SnAt2 [C2/m]; r²SCAN+rVV10; effective mass of electrons 0.20 m_0
SrPbZn2O2S2 [P3m1], 2D sheet, thickness 1 layer; LDA; effective mass of electrons 0.61 m_0
scandium oxychloride [Pmmn], 2D sheet, 3-layer; SG4; effective mass of electrons 1.19 m_0
Cs2GeBr6 [Fm-3m]; HSE06; effective mass of electrons 0.50 m_0
In3GaSe4 [Cm], sheet, 1 layer; HISS+SOC; effective mass of electrons 0.19 m_0
KHg2AlS4 [I222]; PBEsol; effective mass of electrons 0.27 m_0
InAl3BAs5 [R3m]; HSE06 (remark: doubtful: the gap is so narrow that the bands may be inverted); effective mass of electrons 0.11 m_0
rhombohedral KNbO3 [R3m]; MVS; effective mass of electrons 0.89 m_0
Tl2PtCl5Br [I4mm]; r²SCAN+rVV10; effective mass of electrons 0.56 m_0
2H-tin disulfide [P-3m1], 2D sheet, 5-layer; rev-vdW-DF2; effective mass of electrons 0.39 m_0
Zn2Cd4S5Se [P1]; r2SCAN; effective mass of electrons 0.15 m_0
Sc2Bi2Sb2Te9 [Cm], sheet, 1 layer; HSE03; effective mass of electrons 1.01 m_0